DFT results

Calculations on Ni on the Ti site in anatase titanium dioxide (charge +2, spin 1, about C2 symmetry, nucleus: Ti with 6 O at 1.81 to 2.16 Å, 2.16 Å from the atom with the most spin, mean of 2 alike) with PBEsol on HSE06 geometries (remark: hardly checked against measurements for such a metal; a lower, rearranged state exists) yield a ⁴⁷Ti Fermi contact term a_iso of 0.86 MHz and an axial component of the ⁴⁷Ti hyperfine tensor, (A∥ − a_iso)/2 of 0.06 MHz.